Computed values

crystal & symmetry & system & functional & remark & result & lab value \\
\hline
intermetallic Ti$_{2}$ZnSn & I4/mmm & (100) surface plane, 8.0 Å film & r²SCAN & - & electronic density of states near the Fermi level (within about 0.2 eV) 0.980 states/eV per atom & - \\
ordered Mg$_{0.125}$Cd$_{0.875}$S$_{0.125}$Se$_{0.875}$ & P3m1 & $\mathrm{S_{Se}}$[0] (site 6 of 7), 48-atom cell & PBEsol & - & calculated largest spacing between adjacent energy levels near the Fermi level 0.667 eV; calculated E$_{LUMO}$ − E$_{HOMO}$ 0.667 eV & - \\
titanium platinum telluride TiPtTe$_{4}$ & P$\bar{3}$m1 & $\mathrm{Al_{Pt}}$, 1 in 4 & r2SCAN+D3(BJ) & - & electronic density of states near the Fermi level (within about 0.4 eV) 0.429 states/eV per atom & - \\
Hg$_{3}$SSe$_{2}$ & Cc & (010) surface plane, 12.8 Å film & PBEsol & - & surface energy 0.2 J m-2 & - \\
GaTaO4 & Cmmm & N substituting for O (next to 1 Ga and 2 Ta), 1 in 16 & r²SCAN & - & total spin moment m$_{s}$ of the cell 1 μ_B; largest single-site spin moment (m$_{max}$) 0.662 μ_B & - \\
ordered Sc$_{0.125}$In$_{0.125}$Al$_{0.75}$N & P3m1 & $\mathrm{v_{N}}$[0] (site 1 of 8), 64-atom cell & LDA & - & calculated largest spacing between adjacent energy levels near the Fermi level 1.466 eV; calculated E$_{LUMO}$ − E$_{HOMO}$ 0.000 eV & - \\
NaBiHf2O6 & C2/m & V substituting for Hf, 1 in 6 & r²SCAN & doubtful: differences from other cells or methods may come from unequal k-meshes, smearings or other settings & largest single-site spin moment (m$_{max}$) 0.768 μ_B & - \\
intermetallic FeIr$_{5}$In$_{4}$ & P4/mmm & (101) surface plane, 11.9 Å film & PBEsol & - & surface energy 2.0 J m-2 & - \\
Ga$_{6}$PAs$_{3}$Sb$_{2}$ & C222 & $\mathrm{v_{Sb}}$[0], 24-atom cell, from the pure elements & PBEsol & doubtful: it relaxed to a cell whose proportions differ from the given one's by over 8% & E$_{f}$ 2.6 eV & - \\
CuZn2GaSe4 & R3m & neutral Zn-on-Cu antisite, 32-atom cell, from the pure elements & PET-MAD-S 1.6 (machine-learned potential) & - & E$_{f}$ -1.0 eV & - \\
NaAgCdSe2 & P3m1 & (11-20) surface, 6.5 Å film & rMS-RPBEl & - & ionization energy 4.7 eV & - \\
ordered PtSSe$_{0.5}$Te$_{0.5}$ & P3m1 & $\mathrm{H_{i}}$[0], 36-atom cell & HSE06+D3(BJ) & - & electronic density of states near the Fermi level (within about 0.4 eV) 0.157 states/eV per atom & - \\
Co & Fm$\bar{3}$m & (111) surface plane, 10.0 Å film & LDA & - & surface energy 2.7 J m-2 & Co (Fm-3m): mean surface energy 1.95 J/m² (solid-vapour, near melting point) \\
Ca2Au4Ga3Sn & C222 & Zn substituting for Au (site 3 of 3), 1 in 12 & r2SCAN+SOC & doubtful: it includes the strain energy of another functional's geometry & ΔE$_{sub}$ 0.7 eV & - \\
CdCu$_{2}$GeSeTe$_{3}$ & Cm & (010) surface plane, 8.5 Å film & N12 & - & E$_{vac}$ − E$_{CBM}$ 4.0 eV & - \\
intermetallic Mo$_{2}$Ru$_{3}$Ni & P$\bar{6}$m2 & - & r²SCAN & doubtful & E$_{form}$ 0.1 eV/atom & - \\